DFT results

Compound  Symmetry  Theory  Formation energy [eV per atom]
intermetallic LaNiIn₂  Cmcm  r2SCAN  -0.52
KMgAsTe3  P21/m  r2SCAN+rVV10  -0.67
yttrium iridium oxide Y₅Ir₂O₁₂  C2/m  r2SCAN  -2.87
intermetallic TiTa₂Nb₂  C2/m  r2SCAN  0.02
K₆O(PO₄)Cl  F4̄3m  r2SCAN  -2.02
Ni2Rh4IrPt  P4/mmm  r2SCAN  -0.01
La8NiIn3  P63mc  r2SCAN  -0.45
yttrium magnesium nickel germanide YMgNi₂Ge₂  P3̄m1  r2SCAN  -0.61
tristrontium dibismuthide  R3̄c  r2SCAN+rVV10  -1.02
thallium cerium tin sulfide Tl₃Ce₂SnS₆  C2/m  r2SCAN+rVV10  -1.28
LiEuBr4  I41/a  r2SCAN+rVV10  -1.79
intermetallic Ba₃Ir₂Ga₄  C2/m  r2SCAN  -0.50
C₃H₅N₅O₂  C2/c  r2SCAN+rVV10  -0.27
PtRh5Te12  C2/m  r2SCAN+rVV10  -0.42
palladium gallium arsenide Pd₂GaAs  P2₁/c  r2SCAN  -0.49
intermetallic Y₂Ir₂Sn  C2/c  r2SCAN  -0.91
C₁₀H₁₂N₆O₂  P2₁/c  r2SCAN+rVV10  -0.14
Sc4GaPSe2  P2/m  r2SCAN  -1.51
intermetallic Ag₄Au₃Zn  Immm  r2SCAN  -0.05
Mn2TaSe6  C2/m  r2SCAN+rVV10  -0.75
Ti2PtSi2  Immm  r2SCAN  -0.88
SrGaF5  I4/m  r2SCAN  -3.49
C₁₃H₈BBr₉N₆Pd  P1̄  r2SCAN+rVV10  0.10
BaSiTeO₆  P312  r2SCAN  -2.29